Simulation summary

Calculations on an O atom (bonded to 1 In and 2 Ga; 3.00 Å from the defect) at an O vacancy holding one H (charge +1; as H on metal; the missing O was bonded to 1 In and 2 Ga; nearest metals Ga at 1.6 Å, In at 2.2 Å, Ga at 2.8 Å, In at 3.4 Å and Ga at 3.6 Å) in amorphous In-Ga-O with In:Ga = 1:1 with r2SCAN (remark: not checked against measurements; a learned potential made the glass; includes a lasting rearrangement of the glass; without the cell's charged background, about 0.2 eV higher per unit of positive charge; with the core hole its sign may differ) yield an initial-state oxygen 1s core-electron binding energy minus its mean value in the film without defects of -0.03 eV and an O 1s binding energy shift without final-state effects, relative to the same atom in the absence of the defect of 0.05 eV.